First-principles data

crystal & symmetry & system & method & result \\
\hline
diamond-cubic germanium & Fd-3m & electrons in the conduction band & HSE06 + spin-orbit coupling & Seebeck coefficient S at T = 300 K and doping concentration 1e+18 cm⁻³ -421 μV K⁻¹; Seebeck coefficient S at T = 300 K and doping concentration 1e+19 cm⁻³ -229 μV K⁻¹; Seebeck coefficient S at T = 300 K and doping concentration 1e+20 cm⁻³ -77 μV K⁻¹; Seebeck coefficient S at T = 300 K and doping concentration 1e+21 cm⁻³ -32 μV K⁻¹ \\
rhombohedral Bi$_6$SeO$_{12}$ & R-3 & - & r2SCAN & static relative permittivity 32.1 \\
CaMgNiF6 & No. 163 & - & r2SCAN+U & root-mean-square displacement of Ca along one axis at 298 K 0.085 Å; root-mean-square displacement of Mg along one axis at 298 K 0.087 Å; root-mean-square displacement of Ni along one axis at 298 K 0.082 Å; root-mean-square displacement of F along one axis at 298 K 0.106 Å \\
cubic strontium nitride fluoride (Sr$_2$NF) & Fd-3m & electrons in the conduction band & r2SCAN + spin-orbit coupling & maximum PF/τ at 300 K 2.5 ×10¹⁰ W/(m K² s); maximum PF/τ at 600 K 11 ×10¹⁰ W/(m K² s); maximum PF/τ at 900 K 27 ×10¹⁰ W/(m K² s) \\